[rev-vdW-DF2] La2Rh4InSn3 [No. 115], In(Sn)× center (4-fold site), 30-atom supercell, referenced to the pure elements (remark: doubtful: it includes the strain energy of another functional's geometry): E_f = 0.15 eV
[DFT (LDA)] CuAlSeTe [No. 24], V(Cu)× center, 32-atom supercell, referenced to the pure elements (remark: doubtful: it includes the strain energy of another functional's geometry): E_f = 0.17 eV
[MACE-MPA-0 (machine-learned potential)] CaGa2O4 [Fd-3m], neutral H interstitial, 28-atom cell, from the pure elements (remark: doubtful: the cells may differ in a second way, such as a distortion that only some of them made, so their differences needn't come from the stated change): E_f = 0.12 eV
[SevenNet-0 (machine-learned potential)] MgLaNi2Si2 [No. 164], Mg(La)× center, 24-atom supercell, referenced to the pure elements: E_f = 2.00 eV
[r2SCAN+SOC] Zr5Pb3P [No. 193], V(Zr)× center (17-fold site), 36-atom supercell, referenced to the pure elements (remark: doubtful: it includes the strain energy of another functional's geometry): E_f = 2.59 eV
[r2SCAN+D3(BJ)-ATM] CaCO3-IIIb [No. 2], V(O)× center (site 4 of 6), 40-atom supercell, referenced to the pure elements (remark: doubtful: it includes the strain energy of another functional's geometry): E_f = 5.00 eV
[PET-OMAD-S (machine-learned potential)] BaRhAl6 [No. 123], V(Ba)× center, 32-atom supercell, referenced to the pure elements: E_f = 2.67 eV
[DFT (PBEsol)] La2CuZn4Ga3 [No. 115], V(Ga)× center (4-fold site), 30-atom supercell, referenced to the pure elements: E_f = 1.73 eV
[AM05] MgCdO2 [I-42d], neutral O vacancy, 32-atom cell, from the pure elements (remark: doubtful: it includes the strain energy of another functional's geometry): E_f = 3.91 eV
[OFR2] Ga5AlN5As [No. 8], As(Ga)× center (site 5 of 5), 36-atom supercell, referenced to the pure elements (remark: doubtful: it includes the strain energy of another functional's geometry): E_f = 2.74 eV
[DFT (PBEsol)] Hf2Ru6C [No. 225], Ru(Hf)× center, 36-atom supercell, referenced to the pure elements: E_f = 1.78 eV
[optB86b-vdW] NaLi2Sb [No. 225], Na(Li)× center, 32-atom supercell, referenced to the pure elements (remark: doubtful: it includes the strain energy of another functional's geometry): E_f = 0.57 eV
[r2SCAN+D3(BJ)-ATM] TaCl3Br [No. 71], Br(i)× center, 30-atom supercell, referenced to the pure elements (remark: doubtful: it includes the strain energy of another functional's geometry): E_f = 1.28 eV
[optB86b-vdW] Ag5Al [No. 123], Al(i)× center, silver-rich, 24 atoms/cell (remark: doubtful: it includes the strain energy of another functional's geometry): E_f = 2.39 eV
[hybrid DFT (HSE06)] MgPb3Sn2Te6 [No. 2], V(Pb)× center (site 2 of 2), 36-atom supercell, referenced to the pure elements (remark: doubtful: it includes the strain energy of another functional's geometry): E_f = 1.61 eV
[PET-OMat-S (machine-learned potential)] MgAu5Cu4 [P4/mmm], neutral Cu-on-Mg antisite, 40-atom cell, from the pure elements: E_f = 1.15 eV
[DFT (PBEsol)] BaGa [No. 139], V(Ba)× center (12-fold site), barium-rich, 64 atoms/cell: E_f = 1.72 eV
[hybrid DFT (HSE06)] Zr4AlGe7 [No. 5], V(Ge)× center (site 1 of 5), 48-atom supercell, referenced to the pure elements (remark: doubtful: it includes the strain energy of another functional's geometry): E_f = 2.43 eV
[r2SCAN+rVV10] Ga4Al3Sb7 [No. 146], Cu(i)× center, 28-atom supercell, referenced to the pure elements (remark: doubtful: it includes the strain energy of another functional's geometry): E_f = 1.87 eV
[hybrid DFT (HSE06)] RuNiCu8Al2 [No. 156], Ru(Cu)× center (site 8 of 8), 36-atom supercell, referenced to the pure elements (remark: doubtful: it includes the strain energy of another functional's geometry): E_f = -0.12 eV
[DFT (PBEsol)] Ba3Nb4O12 [No. 229], V(Nb)× center, 38-atom supercell, referenced to the pure elements: E_f = 7.92 eV
[DFT (PBEsol)] MnCoPtZn [F-43m], neutral Mn-on-Pt antisite, 32-atom cell, from the pure elements: E_f = 1.86 eV
[OFR2] Hg2ZnSe3 [No. 156], V(Hg)× center (site 1 of 2), 24-atom supercell, referenced to the pure elements: E_f = 1.78 eV
[DFT (r2SCAN)] V15Ru [No. 221], v(V)× center (site 1 of 4), ruthenium-rich, 32 atoms/cell: E_f = 2.85 eV
[r2SCAN+D3(BJ)-ATM] Cd6S5Se [C222], neutral Se-on-S antisite (site 2 of 3), 24-atom cell, from the pure elements: E_f = 0.24 eV
[optB88-vdW] WTiMo2S8 [No. 156], W(Mo)× center (site 2 of 2), 36-atom supercell, referenced to the pure elements (remark: doubtful: it includes the strain energy of another functional's geometry): E_f = 0.24 eV
[r2SCAN+rVV10] K4H3Cl [No. 65], V(H)× center (site 1 of 2), 48-atom supercell, referenced to the pure elements: E_f = 1.16 eV
[optPBE-vdW] Zr5N5O2 [C2/m], neutral Zr vacancy (next to 5 N and 2 O), 36-atom cell, from the pure elements (remark: doubtful: it includes the strain energy of another functional's geometry): E_f = 6.80 eV
[hybrid DFT (HSE06)] SnPtGe [No. 216], V(Ge)× center, 24-atom supercell, referenced to the pure elements (remark: doubtful: it includes the strain energy of another functional's geometry): E_f = 0.38 eV
[hybrid DFT (HSE06)] FePtNi2 [No. 139], V(Pt)× center, 32-atom supercell, referenced to the pure elements (remark: doubtful: it includes the strain energy of another functional's geometry): E_f = 2.07 eV
[SevenNet-l3i5 (machine-learned potential)] Y3ZrIr8 [No. 8], V(Y)× center (next to 12 Ir, 1 Y and 3 Zr), 36-atom supercell, referenced to the pure elements: E_f = 2.80 eV
[MACE-MPA-0 (machine-learned potential)] Cu3Au-type PtCu3, V(Pt)× center, copper-rich, 32 atoms/cell: E_f = 1.24 eV